DFT results

* B2 iron monoaluminide(110), 8.0 Å film: DFT-PBEsol density of states within about 0.2 eV of the Fermi level 0.984 states/eV per atom, spin polarisation near the Fermi level -57.43 %, largest spin moment on one atom 1.965 μB
* Mg3Zn2O5 [C2/m], (100) surface, 13.0 Å film: DFT (LDA) (remark: doubtful: it includes the strain energy of another functional's geometry) surface energy 3.10 J/m2
* dimagnesium silicate [P3̄m1, No. 164], substitutional N impurity at the O site (site 1 of 2), 1 in 24: DFT-PBEsol substitution energy 5.84 eV
* Rb2NiTe2 [Immm]: PET-MAD-S 1.6 (machine-learned potential) volume 33.5 Å³/atom
* MgHg₃ZnTe₅ [Imm2, No. 44]: DFT-PBE (remark: doubtful: it includes the strain energy of another functional's geometry) formation energy -0.33 eV/atom
* CsCl-type AgCd, neutral Ag monovacancy, 32-atom cell: DFT-PBEsol density of states within about 0.4 eV of the Fermi level 0.282 states/eV per atom
* Na₄O₁₂IBr₃ [R3, No. 146]: MACE-MPA-0 (machine-learned potential) shear modulus (Hill average) 14.46 GPa, Young's modulus (Hill average) 35.67 GPa, highest zone-centre vibration of the computed cell 765.2 cm⁻¹, energy of mixing from NaO3Br and NaO3I in the P213 structure 2.425 meV/atom, Poisson's ratio (Hill average) 0.234, longitudinal speed of sound in a polycrystal 3.533 km/s
* molybdenum mononitride, (112̄0) thin film, about 7 Å thick, with V for the outermost Mo: DFT-PBE density of states at the Fermi level 0.576 states/eV per atom, spin polarisation near the Fermi level 17.80 %, largest spin moment on one atom 1.013 μB
* InGa₂Al₂As₅ [Imm2, No. 44]: DFT-PBE calculated widest gap near the Fermi level 0.470 eV, calculated gap between filled and empty levels 0.470 eV
* Zr₂CN [P4/mmm, No. 123]: PW91 density of states at the Fermi level 0.246 states/eV per atom, mean Fermi velocity 8.090 10⁵ m/s
* Ba₃SnO₅ [I4/mcm, No. 140]: MACE-MPA-0+D3(BJ) (machine-learned potential) formation energy -2.53 eV/atom
* manganese thiophosphate [C2/m, No. 12], freestanding sheet, 2 layers: rev-vdW-DF2 (remark: not the ground state) largest spin moment on one atom 4.270 μB
* Sc₂TaNbO₈ [Cm, No. 8]: DFT-PBEsol (remark: doubtful) hole mass (harmonic mean over directions) 6.512 m_e
* Mg₄SnSiO₈ [F4̄3m, No. 216]: DFT-r2SCAN electron effective mass 0.36 m_e
* MoP [P-6m2], (11-20) surface, 9.6 Å film: DFT-PBEsol surface energy 2.72 J/m2
* NiAs-type scandium monotelluride(101̄0), 3.5 Å film: DFT-PBEsol work function 3.77 eV
* Sc5Al2N7 [R-3m]: DFT-PBE calculated widest gap near the Fermi level 0.330 eV, calculated gap between filled and empty levels 0.330 eV
* SnPtSe₄ [P2/m, No. 10]: PET-MAD-S 1.6 (machine-learned potential) (remark: doubtful: it includes the strain energy of another functional's geometry) formation energy -0.41 eV/atom
* hexagonal Ni₃Sn, neutral Ni-on-Sn antisite, 24-atom cell: DFT-PBE mean outward shift of the defect site's first shell of neighbours -0.071 Å, largest shift of a host atom 0.083 Å
* SnPtS₂Se₂ [Pm, No. 6], freestanding sheet, 1 layer: PBE+D3(BJ) formation energy -0.33 eV/atom
* Hf₄ZrTi₂IrSi₈ [Pm, No. 6]: DFT-r2SCAN mean distance from Ti to its 7 nearest neighbours 2.636 Å, mean distance from Zr to its 7 nearest neighbours 2.747 Å
* In₆PAs₅ [P3m1, No. 156], neutral As monovacancy (site 4 of 5), 36-atom cell, from the pure elements: PET-OMat-S (machine-learned potential) formation energy 2.12 eV
* WMo₂Si₆ [C222, No. 21], neutral Si monovacancy (next to 2 Mo, 5 Si and 3 W), 36-atom cell, from the pure elements: DFT-PBEsol formation energy 1.59 eV
* SnSi₅C₆ [P3m1, No. 156], substitutional Al impurity at the Si site (site 1 of 5), 1 in 15: DFT-PBEsol (remark: doubtful) net spin moment of the cell 0.003 μB, largest spin moment on one atom 0.001 μB